Q: What does PBEsol ΔSCF on r2SCAN+rVV10 geometries give for a C atom (bonded to H, N and C; one of 2 alike) of intact adsorbed pyridine on α-cristobalite-type SiO2(101) with a surface fluorine concentration of 4.9 × 10¹⁸ atoms m⁻² (coverage 0.61 per nm²) (remark: not checked against measurements)?
A: The core-level C 1s binding-energy shift (relative to C bonded to H, N and C in gaseous pyridine) is 1.01 eV.